- HfZrO4 (space group Pc), Y on Hf's site, polar orthorhombic phase, Hf and Zr in alternate (001) planes, charge 0, spin 1/2, about C1 symmetry, nucleus: O with 1 Hf at 2.02 Å, 1 Zr at 2.14 Å and 1 Y at 2.43 Å, 2.36 Å from the atom with the most spin: hybrid DFT (HSE06) (remark: a lower, rearranged state exists; the defect's images may have set the spin's place) Fermi contact hyperfine coupling a_iso of ¹⁷O -38.7 MHz, electron–nuclear dipolar coupling constant T for ¹⁷O (A∥ = A_iso + 2T) -52.7 MHz, ¹⁷O quadrupole coupling constant -5.32 MHz, EFG asymmetry parameter η 0.50, atomic spin population (Voronoi partitioning) 0.326 electrons, s-orbital spin population in the atom's PAW sphere 0.007 electrons
- clean RuAl(110) surface, ordered monolayer of the sulfonic acid C6H6O3S (R-SO3H → RSO3* + ½ H2, R = phenyl), 3.99 molecules per nm², 2 per cell: BEEF-vdW on rev-vdW-DF2 geometries (remark: this kind of calculation missed its lab check; r2SCAN+rVV10's magnetism here may be an artefact; such changes were mostly too negative) ΔΦ -2.32 eV
- the reaction Ti(CH3)Cl3(g) + Si2Cl6(g) + 5 H2(g) → TiSi2(s) + CH4(g) + 9 HCl(g): optB88-vdW//rev-vdW-DF2 (remark: this method missed its lab check, putting depositions too far uphill) electronic energy of reaction 6.39 eV, thermodynamic driving force as ΔG of reaction at 200 °C, each gas at 1 bar 4.50 eV, thermodynamic driving force as ΔG of reaction at 300 °C, each gas at 1 bar 4.09 eV, thermodynamic driving force as ΔG of reaction at 400 °C, each gas at 1 bar 3.69 eV
- an SnS-type monolayer of SnGeSeTe (Ge and Se above, Sn and Te below), uniform polarization reversal at fixed lattice: HSE06 on r2SCAN+rVV10 geometries (remark: not checked against measurements; not at this method's own saddle) switching barrier E_b 345.97 meV per 4-atom cell
- Ni diffusion along the Σ9 (221)[1-10] symmetric tilt grain boundary in fcc Al: DFT-PBEsol (remark: the same calculation in r2SCAN missed its lab check) relative energy of substitutional Ni, referenced to the most stable Ni state there 0.40 eV, energy of the Ni_Al–v_Al pair above the most favourable Ni configuration there 0.55 eV, ΔE_int for Ni (interstitial or interstitialcy, relative to the most stable Ni state there) 0.00 eV
- C in place of Si close to the boundary between the SiO2 film and the 4H-SiC(1-100) substrate, 1.3 Å into the 4H-SiC from interface 2, at a site bonded to 3 C + 1 O: DFT (r2SCAN) (remark: one site in one model; includes a wider rearrangement of the stack; its rebonding leaves an atom further out short of a bond; the same calculation in HSE06 missed its lab check) effective correlation energy U_eff at charge state +1 1.16 eV
- wurtzite aluminium nitride (space group #186), (S_N–S_N) defect complex, charge -1, spin 1/2, about Cs symmetry, nucleus: Al with 3 N at 1.89 to 1.90 Å and 1 S at 2.25 Å, with the most spin: PBEsol on HSE06 geometries e²qQ/h of ²⁷Al 2.52 MHz, atomic spin population (Voronoi partitioning) 0.254 electrons
- a-In-Ga-O (cation ratio In:Ga = 1:5), O atom (neighbours Ga at 1.98 Å (which has 6 O), In at 2.11 Å (5 O), In at 2.12 Å (5 O)), defect-free, quenched sample 7, 1 eV broadening, energy scale calibrated to ZnO's measured peak: r2SCAN with half a core hole (remark: such values missed their lab check; a learned potential made the glass) energy of the 5th of 5 peaks in the oxygen K-edge X-ray absorption spectrum 543.4 eV
- Zr_Ni substitutional defect 3.8 Å beneath the Ni-terminated (100) surface of δ-Ni2Si, axes b < a < c: rev-vdW-DF2 (remark: this method missed its lab check on pure metals; the clean slab may be magnetic; a whole plane shifted sideways, so it may depend on the slab's size) incorporation energy of Zr in place of Ni with respect to crystalline Zr and ferromagnetic crystalline Ni 0.99 eV
- bixbyite diindium trioxide, point defect Ag_In, in its lowest form at each charge: DD-r2SCAN (remark: not checked against measurements) defect relaxation volume in charge state -1 at E_F = E_VBM 3.8 Å³, relaxation volume in charge state -1 with the Fermi level at the conduction band minimum -1.9 Å³
- adsorbed Sn4 cluster on otherwise adsorbate-free wurtzite ZnO(10-10), lowest form found, unreacted with the surface: HSE06+D3(BJ)//r2SCAN+rVV10 (remark: the same calculation in r2SCAN+rVV10 missed its lab check; rests on an intact structure that is metastable against reacting with the surface) energy gain per atom on clustering of isolated adatoms (positive if clustering is favourable) 0.95 eV
- GaN with dual cation substitution by Li (12.5%) and Ti (25%) in the layered-hexagonal (h-BN-type) phase, layers held planar, stress-free, one quasi-random Ga30Ti12Li6N48 cell: DFT-PBEsol (remark: not checked against measurements) ΔE relative to wurtzite 154.7 meV per formula unit